Calculated properties

Calculations on Mg substituting for Cu at the Σ5 (310)[001] symmetric tilt grain boundary in θ-CuAl2 (2.2 solute atoms per nm²) with r2SCAN (remark: may include another fault beside the boundary) yield a min. Mg-Cu interatomic distance, d_min of 2.41 Å, a min. Mg-Al interatomic distance, d_min of 2.72 Å, a Bader charge of the Mg solute of 1.51 e and a change in grain boundary normal expansion with respect to the clean boundary of 0.17 Å.